According to GGA-PBEsol, Na2SrGeS4 (space group No. 121) (-3% uniaxial strain along [001]) has an energy relative to the unstrained cell of 3.992 meV/atom and a uniaxial stress, positive in tension of -1.733 GPa.

According to MACE-MPA-0 (machine-learned potential), GaAlCO (space group No. 156) (+3.6% uniaxial strain along [0001], other dimensions held) (remark: doubtful: it relaxed to a cell whose proportions differ from the given one's by over 8%) has an energy relative to the unstrained cell of 2.448 meV/atom and a uniaxial stress, positive in tension of 1.108 GPa.

At the PET-OMat-S (machine-learned potential) level, MnFe2Ni3 (space group No. 47) (-3.6% biaxial strain in the (100) plane) shows an energy relative to the unstrained cell of 27.65 meV/atom and a mean in-plane stress, positive in tension of -8.821 GPa.

At the CHGNet 0.3.0 (machine-learned potential) level, α-B (-0.75% uniaxial strain along [1-100]) shows an energy relative to the unstrained cell of 0.011 meV/atom and a uniaxial stress, positive in tension of -0.189 GPa.

According to MACE-MPA-0 (machine-learned potential), zinc-blende ZnS (space group No. 216) (-1% uniaxial strain along [111]) has an energy relative to the unstrained cell of 0.730 meV/atom and a uniaxial stress, positive in tension of -1.149 GPa.

According to SevenNet-l3i5+D3(BJ) (machine-learned potential), ordered InGa0.5Al0.5O3 (space group No. 187) (-1.5% biaxial strain in the (11-20) plane) has an energy relative to the unstrained cell of 4.116 meV/atom and a mean in-plane stress, positive in tension of -3.827 GPa.

According to MACE-MPA-0 (machine-learned potential), Fe3NiN (space group Pm-3m) (-0.75% uniaxial strain along [110]) has an energy relative to the unstrained cell of 0.461 meV/atom and a uniaxial stress, positive in tension of -1.839 GPa.

According to rigid-ion Morse (force field), ordered Sn0.5Ge0.5O2 (space group No. 14) (-0.75% biaxial strain in the (100) plane) has an energy relative to the unstrained cell of 1.758 meV/atom and a mean in-plane stress, positive in tension of -3.574 GPa.

At the GGA-PBEsol level, IrCo3GeSi3 (space group No. 146) (+3% uniaxial strain along [11-20]) shows an energy relative to the unstrained cell of 7.661 meV/atom and a uniaxial stress, positive in tension of 6.887 GPa.

At the MACE-MPA-0 (machine-learned potential) level, ordered TiSi0.5Ge0.5N2O (space group No. 1) (+1% biaxial strain in the (001) plane) shows an energy relative to the unstrained cell of 1.104 meV/atom and a mean in-plane stress, positive in tension of 1.189 GPa.

According to PET-MAD-S 1.6 (machine-learned potential), PtHg2 (space group P4/mmm) (-3% uniaxial strain along [110]) has an energy relative to the unstrained cell of 2.457 meV/atom and a uniaxial stress, positive in tension of -1.167 GPa.

At the GFN1-xTB (tight binding) level, kochkarite (PbBi4Te7) (space group P-3m1) (+1.5% biaxial strain in the (0001) plane, other dimensions held) shows an energy relative to the unstrained cell of 6.046 meV/atom and a mean in-plane stress, positive in tension of 1.984 GPa.

At the r2SCAN+rVV10 level, ordered GeSe0.75Te0.25 (space group No. 6) (-2% biaxial strain in the (001) plane) shows an energy relative to the unstrained cell of 6.398 meV/atom and a mean in-plane stress, positive in tension of -2.075 GPa.

According to GGA-PBEsol, ordered Ge0.25Si0.75O2 (space group No. 5) (-0.8% biaxial strain in the (001) plane) has an energy relative to the unstrained cell of 0.612 meV/atom and a mean in-plane stress, positive in tension of -0.407 GPa.

At the LDA level, B2NP (space group R3m) (+2% biaxial strain in the (0001) plane) shows an energy relative to the unstrained cell of 11.09 meV/atom and a mean in-plane stress, positive in tension of 9.950 GPa.

At the GGA-PBEsol level, ordered Na0.5Li0.5AsSe2 (space group No. 8) (-2% uniaxial strain along [010]) shows an energy relative to the unstrained cell of 3.018 meV/atom and a uniaxial stress, positive in tension of -2.127 GPa.

According to PET-MAD-S 1.6 (machine-learned potential), AlF3 (space group Pm-3m) (-1% biaxial strain in the (001) plane) has an energy relative to the unstrained cell of 2.580 meV/atom and a mean in-plane stress, positive in tension of -3.620 GPa.

At the PBE+D3(BJ) level, ZrWMo2S8 (space group No. 25) (+1% uniaxial strain along [100]) shows an energy relative to the unstrained cell of 0.987 meV/atom and a uniaxial stress, positive in tension of 1.798 GPa.

According to GFN1-xTB (tight binding), In2Ga3AlN6 (space group No. 6) (+1.5% biaxial strain in the (001) plane, other dimensions held) has an energy relative to the unstrained cell of 4.031 meV/atom and a mean in-plane stress, positive in tension of 2.917 GPa.

According to MACE-MPA-0 (machine-learned potential), SnSi2O6 (space group No. 5) (-1.5% uniaxial strain along [100]) has an energy relative to the unstrained cell of 0.511 meV/atom and a uniaxial stress, positive in tension of -0.728 GPa.

According to PET-OMat-S (machine-learned potential), ordered Ba1.5Sr1.5MnN3 (space group No. 174) (+3% biaxial strain in the (0001) plane) has an energy relative to the unstrained cell of 2.517 meV/atom and a mean in-plane stress, positive in tension of 0.363 GPa.

At the MACE-MPA-0 (machine-learned potential) level, ordered Sn0.5Ge2.5N4 (space group No. 166) (-2.4% biaxial strain in the (11-20) plane, other dimensions held) shows an energy relative to the unstrained cell of 19.30 meV/atom and a mean in-plane stress, positive in tension of -12.50 GPa.

At the GGA-PBE level, PtPd3CuAl3 (space group No. 99) (-1.2% biaxial strain in the (100) plane) (remark: doubtful) shows an energy relative to the unstrained cell of 0.051 meV/atom.

According to PET-OMat-S (machine-learned potential), ordered Si0.625Ge0.375 (space group No. 215) (-1% biaxial strain in the (110) plane) has an energy relative to the unstrained cell of 2.305 meV/atom and a mean in-plane stress, positive in tension of -1.760 GPa.